DFT results

Compound & Case & Method & Shortest adsorbate–surface Si–Cu distance (Si of the adsorbate, Cu of the surface) [Å] & Shortest adsorbate–surface H–Cu distance (H of the adsorbate, Cu of the surface) [Å] & Maximum Si-H bond elongation upon adsorption [%] & sum of the Bader net atomic charges over the adsorbed molecule [e] \\
\hline
clean Cu(111) & (diisopropylamino)silane adsorbed, in-plane cell area 0.88 nm² & r2SCAN+rVV10 & 2.34 & 1.61 & 13 & -0.08 \\